{"formula": "Mg2CdPd3Zn2 intermetallic", "sg": "Immm", "xc": "DFT-PBEsol", "frequency of the lowest Γ-point optical mode (negative values denote imaginary frequencies) [cm^-1]": 83.55}
{"formula": "BiTeF", "sg": "P3m1", "case": "under uniaxial strain of -0.8% in the [11-20] direction", "xc": "SevenNet-0+D3(BJ) (machine-learned potential)", "remark": "doubtful: it relaxed to a cell whose proportions differ from the given one's by over 8%", "mean atomic volume [Å^3/atom]": 24.5}
{"formula": "TaNb3N4", "sg": "Cm", "xc": "hybrid DFT (HSE06)", "calculated band gap [eV]": 0.84}
{"formula": "Y2ScCu3O6 (yttrium scandium copper oxide)", "sg": "C2/m", "xc": "hybrid DFT (HSE06)", "calculated band gap [eV]": 3.78}